{"formula": "Si(OEt)4 adsorbed on β-Si3N4(0001) with 6.0 NH2 and 6.0 NH per nm²", "case": "coverage 0.67 per nm², intact", "xc": "r²SCAN+rVV10", "remark": "not checked against measurements", "energy of adsorption, negative when adsorption is favorable [eV]": -0.84}
{"formula": "surface-bound SiI4 on PtSi (011) in the b < a < c axis setting, Si-terminated", "xc": "r²SCAN+rVV10//rev-vdW-DF2", "remark": "the same calculation in rev-vdW-DF2 missed its lab check; a pose with a barely broken bond is lower; some starts fell apart, so it may be short-lived", "E_ad (negative = bound) [eV]": -0.77, "E_f [HI(g)/SiH4(g)/H2(g) reference] [eV]": -3.53}
{"formula": "ZrCl4 adsorbed on bare Ta(110)", "case": "coverage 0.81 per nm², intact", "xc": "rev-vdW-DF2", "remark": "the same calculation in r2SCAN+rVV10 missed its lab check; partly dissociated, with a bond stretched by over 18%", "energy of adsorption, negative when adsorption is favorable [eV]": -3.30}
{"formula": "Hf(OiPr)4 adsorbed on amorphous SiO2 with 2.1 OSiMe3 and 2.1 OH per nm²", "case": "coverage 0.69 per nm², intact", "xc": "r²SCAN+rVV10", "remark": "not checked against measurements; one small patch, and a learned potential made the glass; counts from the monomer, though the vapour can be largely dimers; the surface is metastable, as it has a lower form; at best metastable, as a reacted form is lower in r2SCAN+rVV10", "energy of adsorption, negative when adsorption is favorable [eV]": -1.11}